vdW-DF2 run on HBr on θ = 0.25 ML O (hcp hollows, 2×2) on Ru(0001), undissociated, 0.99 molecules/nm² (remark: at best metastable, as a reacted form is lower in r2SCAN+rVV10) finished: shortest bond from adsorbate Br to surface Ru = 2.91 Å